Simulation summary

crystal, system, theory, Bader charge of Si (ground state) [e], change in the Bader charge of Si (from the perfect crystal) [e]
alpha-quartz O2Si, "Te substituting for O (Te_O), charge 0, atom: Si with 3 O at 1.61 to 1.62 Å and 1 Te at 2.40 Å, 2.4 Å from the defect", r2SCAN, 2.90, -0.33